Simulation summary

Q: What does DFT-PBE give for scandium indium niobium oxide (ScInNb2O8) [P2] ([001], [010] shear strain component = +3%) (remark: doubtful)?
A: The hole effective mass m_h* harmonically averaged over directions is 2.518 mₑ.